| Formula | Symmetry | Theory | Result |
|---|---|---|---|
| K2Zn3RhF12 | C2/m | r2SCAN | resistivity × MFP, worst axis 578 ×10⁻¹⁶ Ω m²; charge-current spin polarization P_j -24 % |
| Zn2Ga8Sn | No. 65 | r2SCAN | resistivity × MFP, worst axis 14.5 ×10⁻¹⁶ Ω m² |
| Sc3Mn3Ge2Si | No. 189 | r2SCAN | resistivity × MFP, worst axis 122 ×10⁻¹⁶ Ω m² |
| Y3Ru2Rh | No. 65 | r2SCAN | resistivity × MFP, worst axis 11.6 ×10⁻¹⁶ Ω m² |